Calculations on MnFe₂Ni₂ in No. 166 with PBEsol yield a mean density of states in a window of roughly ±0.2 eV centred on E_F of 1.324 states/eV per atom, a spin polarization near the Fermi level of 10.14 %, a Hill shear modulus of 63.38 GPa, a modulus of elasticity (Hill average) of 171.7 GPa, a c11 of 343.9 GPa and a c12 of 123.6 GPa.
Calculations on the (110) surface plane of CuAuSn in No. 216 (6.4 Å film) with TM (remark: doubtful) yield a mean density of states in a window of roughly ±0.2 eV centred on E_F of 0.372 states/eV per atom.
With HISS, we obtain for CoNi₄ in No. 87 (remark: doubtful: the cells may be in different spin or electronic states, so their differences needn't come from the stated change) a mean density of states in a window of roughly ±0.2 eV centred on E_F of 0.246 states/eV per atom, a spin polarization near the Fermi level of -20.12 % and a maximum spin magnetic moment on a single atom of 2.239 μB.
Calculations on Ni₂CuAl in No. 119 with optB88-vdW yield a mean density of states in a window of roughly ±0.2 eV centred on E_F of 0.509 states/eV per atom and a mean Fermi speed of 4.802 10⁵ m/s.
With HSE06, we obtain for a (0001) thin film of Ti₃W₄ (about 13 Å thick ({111} on the underlying cubic axes), with Re for the outermost W) a mean density of states in a window of roughly ±0.2 eV centred on E_F of 0.745 states/eV per atom.
With PBEsol, we obtain for the (110) surface of Mg4ZnSn3 in P4/mmm (6.8 Å film) a mean density of states in a window of roughly ±0.2 eV centred on E_F of 0.418 states/eV per atom.
Calculations on Hf5Fe4Zn in P4/mmm with HSE06 (remark: doubtful) yield a mean density of states in a window of roughly ±0.2 eV centred on E_F of 0.142 states/eV per atom.
Calculations on the (101) surface plane of Sr₅AgZn₄ in No. 123 (3.7 Å film) with HISS yield a mean density of states in a window of roughly ±0.2 eV centred on E_F of 0.708 states/eV per atom.
Calculations on the (100) surface of LaSnSe in I4/mmm (4.2 Å film) with HSE06 yield a mean density of states in a window of roughly ±0.2 eV centred on E_F of 0.497 states/eV per atom.
Calculations on a (010) thin film of PtNi₂ (about 11 Å thick, with Pd for the outermost Ni) with PBEsol yield a mean density of states in a window of roughly ±0.2 eV centred on E_F of 1.496 states/eV per atom, a spin polarization near the Fermi level of -52.95 % and a maximum spin magnetic moment on a single atom of 0.804 μB.
With HSE06, we obtain for α-iron a mean density of states in a window of roughly ±0.2 eV centred on E_F of 0.483 states/eV per atom, a spin polarization near the Fermi level of -62.53 % and a maximum spin magnetic moment on a single atom of 2.936 μB. In the lab, Fe (Im-3m) shows an ordered moment of 2.2 μB (for Fe, polarized neutron diffraction).
With r2SCAN+SOC, we obtain for the (10-10) surface plane of Hf₃Ti₂In₃ in No. 193 (14.2 Å film) a mean density of states in a window of roughly ±0.2 eV centred on E_F of 1.153 states/eV per atom.